HSE06 predicts that the Mg–vacancy pair (V_C–Mg_C) in cubic C in Fd-3m (charge -2, spin 1, about D3d symmetry, nucleus: C with 4 C at 1.53 to 1.55 Å, 2.43 Å from the atom with the most spin, mean of 6 alike) has a principal ¹³C hyperfine value (smallest in size) of 5.24 MHz, a principal ¹³C hyperfine value (middle in size) of 5.25 MHz, a principal ¹³C hyperfine value (largest in size) of 8.54 MHz and a core-polarization part of the isotropic ¹³C hyperfine coupling of -1.00 MHz.